First-principles data

compound, space group, system, functional, result
B2 MgAg, Pm-3m, "(100) surface, ending in Mg over Ag and, on the other side, ending in Ag over Mg", r²SCAN, mean specific surface energy 1.10 J m⁻²; mean tensile surface stress averaged over in-plane directions 0.7 N/m
NiZnP4O12 (100) surface, C2/c, "outermost layer O, subsurface PO and, on the other side, outermost layer O, subsurface O and O", r2SCAN+U, mean specific surface energy 0.80 J m⁻²; occupied surface-state energy relative to the VBM 0.47 eV; depth of empty surface states below the conduction band minimum 0.69 eV; mean tensile surface stress averaged over in-plane directions 1.9 N/m
Sc4MgPd5, P4/mmm, "(001) surface, ending in Mg over Pd and, on the other side, ending in Pd over Sc", r²SCAN, mean specific surface energy 1.31 J m⁻²; mean tensile surface stress averaged over in-plane directions 0.8 N/m
FeSc6As2 (0001) surface, P-62m, "outermost layer Sc3Fe, subsurface Sc3As2 and, on the other side, outermost layer Sc3As2, subsurface Sc3Fe", r²SCAN, mean specific surface energy 1.33 J m⁻²; mean tensile surface stress averaged over in-plane directions 1.6 N/m
Ga2Zr3 (100) surface, P4/mbm, "outermost layer Zr, subsurface Ga and, on the other side, outermost layer Ga, subsurface Zr", r²SCAN, mean specific surface energy 1.91 J m⁻²; mean tensile surface stress averaged over in-plane directions 1.2 N/m
Hf8C5N3, R-3m, "(0001) surface, ending in CN (out of CN3) over 4 Hf and, on the other side, ending in 2 N (out of CN3) over 4 Hf", r²SCAN, mean specific surface energy 3.40 J m⁻²; mean tensile surface stress averaged over in-plane directions -1.4 N/m
Bi2AuAgBa (001) surface, P2_1/m, "outermost layer Ba, subsurface Bi and, on the other side, outermost layer Ag, subsurface 2 Bi", r2SCAN+rVV10, mean specific surface energy 0.74 J m⁻²; mean tensile surface stress averaged over in-plane directions 0.0 N/m
cubic Laves phase Rh2Gd (111) surface, -, "outermost layer Rh, subsurface Gd and, on the other side, outermost layer Gd, subsurface 3 Rh", r²SCAN, mean specific surface energy 1.90 J m⁻²; mean tensile surface stress averaged over in-plane directions 2.9 N/m